First-principles data

- GaScN2 (11-20) surface (R3m), 6.6 Å slab: DFT (LDA) ionisation energy 4.4 eV
- W3MoTe7Se (Pm): DFT-r2SCAN (remark: doubtful: it includes the strain energy of another functional's geometry) energy relative to the composition-weighted average of W3MoTe8 and W3MoSe8 in their Pm forms 15.94 meV per atom
- Cd4SSe3 (Cm): HSE06@PBE calculated bandgap energy 1.4 eV
- Hf2CO (R-3m), neutral Hf vacancy, 28-atom cell, from the pure elements: DFT-PBEsol E_form 2.6 eV
- MgZnF4 (P-42_1m): DFT-PBEsol (remark: doubtful) directional harmonic mean hole mass ⟨1/mh*⟩⁻¹ 4.787 m_0
- AlBNP (P3m1), (11-20) surface, 6.3 Å film: DFT-r2SCAN ionisation energy 5.4 eV
- InGaN2 (11-20) surface (R3m), 8.4 Å slab: PET-MAD-S 1.6 (machine-learned potential) surface energy γ 1.5 J/m^2
- SbTaS2Se2 (P-6m2), iodine dopant on a sulfur site, dopant: I, 25%: DFT-PBE mean density of states in a window of roughly ±0.4 eV centred on EF 0.557 states/eV per atom